DFT results

Task: estimate the PET-OMat-S (machine-learned potential) result for AlBP2 (P3m1) (-1% isotropic strain within the (11-20) plane).
Answer: strain-induced change in total energy 2.756 meV/atom and average in-plane normal stress (+ tensile, − compressive) -2.737 GPa

Task: estimate the PET-OMAD-S (machine-learned potential) result for marcasite-type iron diphosphide.
Answer: G_VRH 137.9 GPa, Hill-averaged Young's modulus 330.8 GPa, polycrystalline Poisson's ratio ν (Hill average) 0.199, polycrystalline longitudinal sound velocity 8.326 km/s, transverse sound velocity vt of the polycrystalline aggregate 5.101 km/s and elastic-constant Debye temperature TD 726.3 K

Task: estimate the PBEsol result for InGa3P4 (P-4m2).
Answer: elastic-constant Debye temperature TD 388.2 K

Task: estimate the WC result for Li2MgPb (Fm-3m).
Answer: density of states within about 0.2 eV of the Fermi energy 0.248 states/eV per atom and mean magnitude of the group velocity on the Fermi surface 8.489 10⁵ m/s